DFT results

Task: estimate the rVV10 result for CoS2O6F2 in P-3.
Answer: lowest zone-center optical phonon frequency (negative if imaginary) 105.1 cm⁻¹

Task: estimate the DFT (r2SCAN) result for a (110) slab of GdPtSi in I41md, #109 (d_slab = 7.2 Å) (remark: doubtful: it includes the strain energy of another functional's geometry).
Answer: surface energy γ 1.39 J m⁻²

Task: estimate the hybrid DFT (HSE06) result for a (100) slab of SrCuSF in P4/nmm, #129 (d_slab = 5.8 Å).
Answer: EA 2.10 eV

Task: estimate the DFT (r2SCAN) result for a neutral Sn-on-Ni antisite in NiAlSn in F-43m, #216 (24-atom supercell, elemental reference states).
Answer: formation enthalpy 2.93 eV

Task: estimate the DFT-PBEsol result for the (100) surface of In3Sn in I4/mmm (9.4 Å film).
Answer: theoretical VBM–CBM gap 0.00 eV

Q: What does DFT-PBEsol give for a neutral In vacancy (12-fold site) in CaMnIn5 in P4/mmm, #123 (28-atom supercell, elemental reference states)?
A: The formation enthalpy is 0.95 eV.

Q: What does hybrid DFT (HSE06) give for a Ge-on-Si substitution in CeMnSi in P4/nmm, #129 (1 in every 8 substituted)?
A: The density of states N(E) averaged over approximately EF ± 0.4 eV is 0.749 states/eV per atom.

Q: What does DFT-PBEsol give for a (110) slab of Ru3RhAl4 in P4/mmm, #123 (d_slab = 10.5 Å)?
A: The vacuum work function is 4.82 eV.

Q: What does HISS+SOC give for a (010) slab of double perovskite MgLa2ZrO6 (d_slab = 8.6 Å)?
A: The ionisation energy is 7.00 eV.

Task: estimate the hybrid DFT (HSE06) result for Au8Ga2Sb in C2/m, #12.
Answer: enthalpy of formation -0.04 eV/atom

Task: estimate the HSE12s result for Nb2Cr3Mo in R-3m.
Answer: density of states N(E) averaged over approximately EF ± 0.4 eV 0.643 states/eV per atom and formation energy referenced to the Fd-3m phases of NbCr2 and NbMo2 12.85 meV/atom

Task: estimate the DFT (r2SCAN) result for a neutral Zr vacancy (site 1 of 3) in Zr5N2 in P-1 (28-atom cell, N-rich).
Answer: formation enthalpy 2.17 eV

Task: estimate the DFT (LDA) result for a neutral In vacancy in In4Ga3AlSe8 in P-42m, #111 (periodic cell with 32 atoms) (remark: doubtful: a reported test of magnetic order or of stability may not show what is said of it).
Answer: density of states N(E) averaged over approximately EF ± 0.4 eV 0.248 states/eV per atom

Q: What does HSEsol give for MgCdAgInS4 in Cm, #8?
A: The theoretical VBM–CBM gap is 1.41 eV.

Q: What does vdW-DF-cx give for a neutral N vacancy (5-fold site) in Hf3Zr3TaN8 in R-3m (30-atom cell)?
A: The density of states N(E) averaged over approximately EF ± 0.4 eV is 0.286 states/eV per atom.

Task: estimate the rSCAN result for Mg3VO4 in P2/c, #13.
Answer: largest local spin magnetic moment μ_spin 2.518 Bohr magnetons

Q: What does DFT (LDA) give for a (0001) slab of TaW2Mo2 in R-3m, #166 (d_slab = 13.7 Å)?
A: The vacuum work function is 4.30 eV.

Q: What does DFT-PBEsol give for Zr2AlC in R-3m, #166?
A: The density of states N(E) averaged over approximately EF ± 0.4 eV is 0.421 states/eV per atom.

Task: estimate the DFT (LDA) result for Heusler MnCo2Si in Fm-3m.
Answer: density of states N(E) averaged over approximately EF ± 0.4 eV 0.497 states/eV per atom, spin polarization near the Fermi level 28.09 % and largest local spin magnetic moment μ_spin 2.833 Bohr magnetons
When MnCo2Si (Fm-3m) is measured, the ordered moment is 3.6 μB (L21, for Mn).

Q: What does hybrid DFT (HSE06) give for a (11-20) slab of Zr3NbN4 in R-3m, #166 (d_slab = 4.8 Å)?
A: The density of states N(E) averaged over approximately EF ± 0.2 eV is 0.538 states/eV per atom.

Q: What does rMS-RPBEl give for La6RhCo2 in P-31m (remark: doubtful: it includes the strain energy of another functional's geometry)?
A: The enthalpy of formation is -0.20 eV/atom.

Task: estimate the DFT-PBEsol result for a neutral In vacancy (site 1 of 5) in In12SnBi3 in P4/mmm (32-atom cell).
Answer: average nearest-neighbor outward relaxation at the defect site -0.093 angstrom and displacement d_max of the most displaced host atom 0.239 angstrom

Q: What does hybrid DFT (HSE06) give for Mo substituting for Hf (next to 3 C and 3 N) in Hf2ZrC2N in P3m1 (1 in 8)?
A: The energy of substitution is 3.28 eV.

Task: estimate the hybrid DFT (HSE06) result for a (11-20) slab of Ba2PdCuP2 in P-6m2, #187 (d_slab = 6.2 Å) (remark: doubtful).
Answer: vacuum work function 2.94 eV

Task: estimate the DFT-PBEsol result for a neutral Ag vacancy in Ba4PtAg2 in P-1, #2 (35-atom supercell, elemental reference states).
Answer: formation enthalpy 0.55 eV

Q: What does DFT-PBEsol give for MgCd2STe2 in Cm, #8?
A: The CBM effective mass is 0.12 m0.

Q: What does DFT (r2SCAN) give for PbGe2Se3 in Cmcm, #63?
A: The theoretical VBM–CBM gap is 0.00 eV.

Q: What does DFT-PBEsol give for the (010) surface of InCdBr3 in Pnma (8.1 Å film)?
A: The surface energy γ is 0.18 J m⁻².

Q: What does PET-OMat-S+D3(BJ) (machine-learned potential) give for ZrICl in Cm?
A: The G_Hill is 15.04 GPa, the polycrystalline Young's modulus (Hill) is 38.23 GPa and the polycrystalline Poisson's ratio ν (Hill average) is 0.271.

Task: estimate the PET-MAD-S 1.6+D3(BJ) (machine-learned potential) result for K3NaCu4S4 in C2/m.
Answer: atomic volume 20.1 Å^3/atom

Q: What does r2SCAN+rVV10 give for a Na-on-Sr substitution in K2NiF4-type SRO214 (1 in every 10 substituted)?
A: The energy of substitution is 3.32 eV.

Q: What does PBEsol+D3 give for Mg2HgS3 in Fdd2, #43 (remark: doubtful: it includes the strain energy of another functional's geometry)?
A: The enthalpy of formation is -1.07 eV/atom.